Computed values

Ca3Ni7Al2 (R-3m) | r2SCAN meta-GGA | average volume of calcium atoms by Bader partitioning: 12.9 Å3 | average volume of nickel atoms by Bader partitioning: 18.0 Å3 | average volume of aluminum atoms by Bader partitioning: 7.8 Å3
Ti4Zn2CN (P-3m1) | r2SCAN meta-GGA | average volume of titanium atoms by Bader partitioning: 10.1 Å3 | average volume of zinc atoms by Bader partitioning: 21.1 Å3 | average volume of carbon atoms by Bader partitioning: 12.8 Å3 | average volume of nitrogen atoms by Bader partitioning: 11.4 Å3
Sr2Ni3PtSn4 (P-4m2) | r2SCAN meta-GGA | average volume of strontium atoms by Bader partitioning: 18.6 Å3 | average volume of nickel atoms by Bader partitioning: 18.0 Å3 | average volume of platinum atoms by Bader partitioning: 25.6 Å3 | average volume of tin atoms by Bader partitioning: 24.0 Å3
InMo4Se8 (F-43m) | r2SCAN meta-GGA | average volume of indium atoms by Bader partitioning: 19.7 Å3 | average volume of molybdenum atoms by Bader partitioning: 14.5 Å3 | average volume of selenium atoms by Bader partitioning: 25.4 Å3
Ca3YZn4 (P4/mmm) | r2SCAN meta-GGA | average volume of calcium atoms by Bader partitioning: 15.4 Å3 | average volume of yttrium atoms by Bader partitioning: 17.9 Å3 | average volume of zinc atoms by Bader partitioning: 31.8 Å3
HSQ (H2Si2O3) (R-3) | r2SCAN+rVV10 | average volume of hydrogen atoms by Bader partitioning: 11.5 Å3 | average volume of silicon atoms by Bader partitioning: 3.4 Å3 | average volume of oxygen atoms by Bader partitioning: 18.3 Å3
Y4Ni4Al (C2/m) | r2SCAN meta-GGA | average volume of yttrium atoms by Bader partitioning: 16.8 Å3 | average volume of nickel atoms by Bader partitioning: 23.0 Å3 | average volume of aluminum atoms by Bader partitioning: 14.9 Å3
Rb2PbCuF6 (I4/m) | r2SCAN+U | average volume of rubidium atoms by Bader partitioning: 25.1 Å3 | average volume of lead atoms by Bader partitioning: 20.5 Å3 | average volume of copper atoms by Bader partitioning: 9.1 Å3 | average volume of fluorine atoms by Bader partitioning: 15.4 Å3
C12H8MoN2O4Zn (P21/m) | r2SCAN+rVV10 | average volume of nitrogen atoms by Bader partitioning: 12.9 Å3 | average volume of hydrogen atoms by Bader partitioning: 6.2 Å3 | average volume of zinc atoms by Bader partitioning: 10.1 Å3 | average volume of molybdenum atoms by Bader partitioning: 11.1 Å3 | average volume of carbon atoms by Bader partitioning: 9.8 Å3 | average volume of oxygen atoms by Bader partitioning: 17.5 Å3
Ni2Pt6B (Fm-3m) | r2SCAN meta-GGA | average volume of nickel atoms by Bader partitioning: 10.9 Å3 | average volume of platinum atoms by Bader partitioning: 16.7 Å3 | average volume of boron atoms by Bader partitioning: 4.4 Å3
Zr2Co2Ga (C2/c) | r2SCAN meta-GGA | average volume of zirconium atoms by Bader partitioning: 14.7 Å3 | average volume of cobalt atoms by Bader partitioning: 16.5 Å3 | average volume of gallium atoms by Bader partitioning: 17.3 Å3
NaCo2(SO3)2(OH)·H2O (P-1) | r2SCAN+U+rVV10 | average volume of sodium atoms by Bader partitioning: 9.0 Å3 | average volume of cobalt atoms by Bader partitioning: 9.4 Å3 | average volume of hydrogen atoms by Bader partitioning: 1.8 Å3 | average volume of sulfur atoms by Bader partitioning: 13.8 Å3 | average volume of oxygen atoms by Bader partitioning: 14.2 Å3
FeTi4(PO4)6 (P-1) | r2SCAN+U | average volume of iron atoms by Bader partitioning: 11.2 Å3 | average volume of titanium atoms by Bader partitioning: 6.8 Å3 | average volume of phosphorus atoms by Bader partitioning: 2.8 Å3 | average volume of oxygen atoms by Bader partitioning: 15.7 Å3
C5H5Br5 (P21/c) | r2SCAN+rVV10 | average volume of carbon atoms by Bader partitioning: 7.6 Å3 | average volume of hydrogen atoms by Bader partitioning: 5.7 Å3 | average volume of bromine atoms by Bader partitioning: 34.8 Å3
Sc3SnN (Pm-3m) | r2SCAN meta-GGA | average volume of scandium atoms by Bader partitioning: 11.7 Å3 | average volume of tin atoms by Bader partitioning: 38.1 Å3 | average volume of nitrogen atoms by Bader partitioning: 14.7 Å3
Cs2ScInI6 (Fm-3m) | r2SCAN+rVV10 | average volume of cesium atoms by Bader partitioning: 45.5 Å3 | average volume of scandium atoms by Bader partitioning: 11.3 Å3 | average volume of indium atoms by Bader partitioning: 26.9 Å3 | average volume of iodine atoms by Bader partitioning: 53.6 Å3
HoPdGe (Pmmn) | r2SCAN meta-GGA | average volume of holmium atoms by Bader partitioning: 15.9 Å3 | average volume of palladium atoms by Bader partitioning: 21.4 Å3 | average volume of germanium atoms by Bader partitioning: 19.9 Å3
TlGeCl3 (P21/m) | r2SCAN+rVV10 | average volume of thallium atoms by Bader partitioning: 29.8 Å3 | average volume of germanium atoms by Bader partitioning: 19.8 Å3 | average volume of chlorine atoms by Bader partitioning: 29.9 Å3
La2Rh3Si (R-3m) | r2SCAN meta-GGA | average volume of lanthanum atoms by Bader partitioning: 19.4 Å3 | average volume of rhodium atoms by Bader partitioning: 19.0 Å3 | average volume of silicon atoms by Bader partitioning: 15.2 Å3
Cs2CuNbS4 (Fddd) | r2SCAN+rVV10 | average volume of cesium atoms by Bader partitioning: 38.2 Å3 | average volume of copper atoms by Bader partitioning: 13.8 Å3 | average volume of niobium atoms by Bader partitioning: 14.0 Å3 | average volume of sulfur atoms by Bader partitioning: 34.0 Å3
Ag7Se2S2 (Cm) | r2SCAN meta-GGA | average volume of silver atoms by Bader partitioning: 19.6 Å3 | average volume of selenium atoms by Bader partitioning: 25.5 Å3 | average volume of sulfur atoms by Bader partitioning: 22.3 Å3
Fr2AgSbCl6 (Fm-3m) | r2SCAN+rVV10 | average volume of francium atoms by Bader partitioning: 41.6 Å3 | average volume of silver atoms by Bader partitioning: 18.3 Å3 | average volume of antimony atoms by Bader partitioning: 18.2 Å3 | average volume of chlorine atoms by Bader partitioning: 30.6 Å3
Tl2SrCaBr6 (R3) | r2SCAN+rVV10 | average volume of thallium atoms by Bader partitioning: 35.3 Å3 | average volume of strontium atoms by Bader partitioning: 19.3 Å3 | average volume of calcium atoms by Bader partitioning: 13.7 Å3 | average volume of bromine atoms by Bader partitioning: 42.4 Å3
Ba2CaMg3Sn4 (P-4m2) | r2SCAN meta-GGA | average volume of barium atoms by Bader partitioning: 31.0 Å3 | average volume of calcium atoms by Bader partitioning: 15.7 Å3 | average volume of magnesium atoms by Bader partitioning: 9.3 Å3 | average volume of tin atoms by Bader partitioning: 51.1 Å3
Heusler Fe2VSn | r2SCAN meta-GGA | average volume of iron atoms by Bader partitioning: 13.2 Å3 | average volume of vanadium atoms by Bader partitioning: 11.0 Å3 | average volume of tin atoms by Bader partitioning: 17.6 Å3
RhCu2Al7 (P4/mnc) | r2SCAN meta-GGA | average volume of rhodium atoms by Bader partitioning: 37.5 Å3 | average volume of copper atoms by Bader partitioning: 20.3 Å3 | average volume of aluminum atoms by Bader partitioning: 10.2 Å3
Sr(NH3)2Br2 (C2/m) | r2SCAN+rVV10 | average volume of strontium atoms by Bader partitioning: 19.3 Å3 | average volume of nitrogen atoms by Bader partitioning: 20.4 Å3 | average volume of hydrogen atoms by Bader partitioning: 4.3 Å3 | average volume of bromine atoms by Bader partitioning: 45.8 Å3
C8H12CaN2O8 (P21/c) | r2SCAN+rVV10 | average volume of calcium atoms by Bader partitioning: 11.9 Å3 | average volume of carbon atoms by Bader partitioning: 6.2 Å3 | average volume of oxygen atoms by Bader partitioning: 17.0 Å3 | average volume of nitrogen atoms by Bader partitioning: 10.7 Å3 | average volume of hydrogen atoms by Bader partitioning: 4.2 Å3
Ni6Rh2Zn (C2/m) | r2SCAN meta-GGA | average volume of nickel atoms by Bader partitioning: 10.8 Å3 | average volume of rhodium atoms by Bader partitioning: 14.8 Å3 | average volume of zinc atoms by Bader partitioning: 10.4 Å3
BaAuSn2 (Cmcm) | r2SCAN meta-GGA | average volume of barium atoms by Bader partitioning: 28.5 Å3 | average volume of gold atoms by Bader partitioning: 28.6 Å3 | average volume of tin atoms by Bader partitioning: 30.3 Å3
Sc4MnPt5 (P4/mmm) | r2SCAN meta-GGA | average volume of scandium atoms by Bader partitioning: 10.0 Å3 | average volume of manganese atoms by Bader partitioning: 10.9 Å3 | average volume of platinum atoms by Bader partitioning: 24.2 Å3
Pd8ZnAl2 (C2/m) | r2SCAN meta-GGA | average volume of palladium atoms by Bader partitioning: 17.1 Å3 | average volume of zinc atoms by Bader partitioning: 11.7 Å3 | average volume of aluminum atoms by Bader partitioning: 5.9 Å3